Computed values

MS1 predicts that wurtzite SiGe (space group P63mc) (+2.4% biaxial strain in the (0001) plane, other dimensions held) has a calculated smallest direct gap of 0.687 eV. HSE06 predicts that orthorhombic Sc2ZrZnCu2Al3 (space group Amm2, No. 38) has a formation energy of -0.4 eV per atom. MACE-MPA-0 (machine-learned potential) predicts that hexagonal NbCoAg (space group P6_3/mmc, No. 194) has an elastic constant C44 of 14.74 GPa, a Poisson's ratio (Hill average) of 0.431, a longitudinal speed of sound in a polycrystal of 4.659 km/s, a transverse speed of sound in a polycrystal of 1.623 km/s and an elastic Debye temperature of 221.4 K. GGA-PBEsol predicts that tetragonal Cs2BaMgI2Br4 (space group I4/mmm, No. 139) has a hole mass (harmonic mean over directions) of 1.313 m_e. PET-OMat-S (machine-learned potential) gives tetragonal Hf2Mo (space group I4/mmm, No. 139) (same cell size and shape as Ti2Mo) (remark: without LO-TO splitting) a highest zone-center phonon frequency of 191 cm⁻¹. r2SCAN+D3(BJ) predicts that tetragonal ordered Mg0.4Cd0.6Te (space group I-4m2, No. 119) has a formation energy of -0.7 eV per atom. HISS gives trigonal NbTi2SiC4 (space group P3m1, No. 156) a density of states within about 0.2 eV of the Fermi level of 0.397 states/eV per atom. SevenNet-l3i5 (machine-learned potential) gives orthorhombic Zr4CN3 (space group Amm2, No. 38) a bulk modulus of 237 GPa.